First-principles data

With BEEF-vdW, we obtain for La₂IrTe [R3̄m] a Debye characteristic temperature from elastic data of 195.6 K.